| formula | functional | density of electronic states g(E) within roughly 0.2 eV on either side of the Fermi level [states/eV per atom] |
|---|---|---|
| CsCl-type MgPd | PBE | 0.430 |